When Al2Nb3(210) surface (P4/mbm) is calculated with r²SCAN, the surface energy σ is 2.47 J/m^2.
When the (011) surface of C4S2F12 (P21/c) is calculated with r2SCAN+D4, the surface energy σ is 0.08 J/m^2.
We ran r²SCAN on CoFe2(001) surface (I4/mmm) and found that its surface energy σ is 2.85 J/m^2.
When LaPt2Si(001) surface (Cmcm) is calculated with r²SCAN, the surface energy σ is 1.17 J/m^2.
When the (01-1) surface of Na4VO4 (P-1) is calculated with r²SCAN, the surface energy σ is 0.51 J/m^2.
When the (310) surface of Nb4CoSi (P4/mcc) (no spin) is calculated with GGA-PBEsol, the surface energy σ is 2.90 J/m^2.
When Ca2O8Zr3(100) surface (C2/m) is calculated with r²SCAN, the surface energy σ is 0.80 J/m^2.
When IrSiZr(201) surface (Pnma) is calculated with r²SCAN, the surface energy σ is 2.37 J/m^2.